| crystal | symmetry | system | theory | remark | result |
|---|---|---|---|---|---|
| gaseous WF5(NCO) | - | name: pentafluoro(isocyanato)tungsten | binary-encounter-Bethe (BEB) theory on G0W0 levels//ωB97X-D3(BJ) | not checked against measurements | total electron ionization cross section at 15 eV 0.260 Å²; total electron ionization cross section at 20 eV 2.10 Å²; total electron ionization cross section at 30 eV 6.46 Å²; total electron ionization cross section at 50 eV 11.1 Å²; total electron ionization cross section at 70 eV 13.1 Å²; total electron ionization cross section at 100 eV 14.0 Å² |
| Si-terminated PtSi(011) with one Pt atom 4.0 Å below the surface replaced by Nb | - | lattice constants ordered b < a < c | rev-vdW-DF2 | this method missed its lab check on pure metals | ΔE<sub>sub</sub> (Nb from Nb(s), Pt to Pt(s)) 0.80 eV |
| excess Ni atom in non-crystalline GeO<sub>2</sub> | - | charge q = -1, E<sub>F</sub> − E<sub>VBM</sub> = E<sub>g</sub>/2, mean of the per-cell minimum-energy sites | r2SCAN meta-GGA | not checked against measurements; a learned potential made the glass; charge or spin leaves the guest in some cells | formation energy in the Ni-rich limit (bulk Ni reference) 2.95 eV; solution energy referenced to the isolated Ni atom -1.64 eV |
| gaseous AlH(NH2)2 | - | name: diamidohydridoaluminium | binary-encounter-Bethe (BEB) theory on G0W0 levels//ωB97X-D3(BJ) | not checked against measurements | total electron ionization cross section at 70 eV 9.08 Å²; total electron ionization cross section at 100 eV 8.72 Å²; total electron ionization cross section at 200 eV 6.81 Å²; total electron ionization cross section at 500 eV 3.94 Å²; total electron ionization cross section at 1000 eV 2.38 Å² |
| amorphous In-Ga-Zn oxide (In:Ga:Zn = 3:1:1) | - | O atom (bonded to 1 In and 2 Zn; 2.91 Å from the defect) at an O vacancy (charge +2; the missing O was bonded to 3 In and 1 Zn; nearest metals Zn at 2.1 Å, In at 2.3 Å, In at 2.4 Å, In at 2.6 Å and Ga at 3.8 Å) | LAK on r2SCAN geometries | such values missed their lab check; a learned potential made the glass | ¹⁷O quadrupolar coupling constant C_Q 4.12 MHz |
| Cu (copper) | Fm-3m, no. 225 | Si adatom on the (111) surface, unreconstructed stepped (557) with 12.4 Å terraces and close-packed A steps (square microfacet), Si at the step every 7.6 Å along it, bonded to 1 foot, 1 edge and 2 terrace Cu | DFT (PBEsol) | not checked against measurements; on a coarse k-mesh; may be a saddle | site energy referenced to the most favourable position at the step 0.48 eV |
| bare Mo(110) | - | Si atom (bonded to 3 H and N, and to 2 Mo of the surface) of intact adsorbed SiH3(NEt2), coverage 0.89 per nm² | r2SCAN+rVV10 | at best metastable, as a reacted form is lower | Si-H bond length (min) 1.49 Å; d<sub>max</sub>(Si–H) 1.71 Å; Si–N bond length 1.85 Å; adsorbate–substrate bond distance d(Si–Mo) 2.54 Å; vertical offset Δz from the highest non-H atom of the pre-adsorption surface 2.0 Å |
| reaction Ru(C2H5)Cp(CO)2* → Ru(C2H5)(CO)2* + (Cp)* on Ru(10-15) precovered with 4.1 C2H5 per nm² | - | cell cross-section 1.69 nm^2 | r2SCAN+rVV10//rev-vdW-DF2 | the same calculation in rev-vdW-DF2 missed its lab check on clean surfaces' barriers; the barrier may be far too high, as the path may not begin at the reactant's lowest pose; the saddle has no imaginary mode on a rigid slab; DFT didn't follow the whole path | E<sub>a</sub> from the adsorbed reactant 1.21 eV |
| F_O in amorphous In-Ga-Zn-O (In:Ga:Zn = 1:1:4) | - | O site originally coordinated by three Zn at 1.91, 1.95 and 1.96 Å and one In at 2.18 Å | HSE06 hybrid DFT | a learned potential made the glass; not checked against measurements; one site in one model | Fermi level, counted upwards from the conduction band minimum, at which the ion takes two electrons and parts into a neutral O vacancy and a distant ion (charge +1) 0.69 eV |
| a-Ga-Zn-O (cation ratio Ga:Zn = 1:1) | - | O atom (neighbours Ga at 1.83 Å (which has 4 O), Zn at 1.95 Å (4 O), Zn at 1.96 Å (4 O); 3.17 Å from the defect) at an O vacancy holding one H (charge -1; as H on metal; the missing O was bonded to 2 Ga and 1 Zn; nearest metals Ga at 1.8 Å, Ga at 1.8 Å, Zn at 2.4 Å, Zn at 3.0 Å and Zn at 3.3 Å) | HSE06 ΔSCF on r2SCAN geometries | not checked against measurements; a learned potential made the glass; metals trap two of the electrons; without the cell's charged background, about 0.2 eV higher per unit of positive charge | ΔBE(O 1s) relative to the O mean in the defect-free film -0.57 eV |
| monoclinic hafnium oxide | - | substitutional F on the O site adjacent to substitutional La on the Hf site, charge +1, spin 1/2, on the O site with 3 Hf at a mean 2.08 Å, about C1 symmetry, nucleus: Hf with 7 O at 2.03 to 2.23 Å, 3.11 Å from the atom with the most spin | HSE06 hybrid DFT | - | Voronoi atomic spin population ρ -0.004 electrons; integrated d spin density inside the atomic PAW sphere -0.004 electrons |
| wurtzite aluminum nitride | - | substitutional S on the N site adjacent to substitutional Ti on the Al site, charge 0, spin 1, about C3v symmetry, nucleus: Al with 3 N at 1.85 to 1.87 Å and 1 S at 2.20 Å, 3.76 Å from the atom with the most spin, mean of 3 alike | DD-PBE0 on HSE06 geometries | the isotropic part lacks core polarization | isotropic ²⁷Al HFCC 11.2 MHz; b(²⁷Al) = (A<sub>∥</sub> − A<sub>iso</sub>)/2 1.09 MHz |